Calculated properties

Formula; System; Theory; Remark; Result
cuprite dicopper oxide; Na replacing Cu neighboring Na replacing Cu, charge 0, atom: Na with 4 O at 2.20 to 2.38 Å and 3 Cu at 2.64 to 2.79 Å, part of the defect; PBEsol ΔSCF on r2SCAN geometries; such values missed their lab check, which had only other elements; Na 1s core-level binding energy shift relative to substitutional Na on the Cu site in charge state 0 0.10 eV
MgO (magnesia); Na replacing Mg neighboring an O vacancy, charge -1, atom: Na with 5 O at 2.22 to 2.24 Å, part of the defect; PBEsol ΔSCF on r2SCAN geometries; such values missed their lab check, which had only other elements; Na 1s core-level binding energy shift relative to substitutional Na on the Mg site in charge state -1 -0.14 eV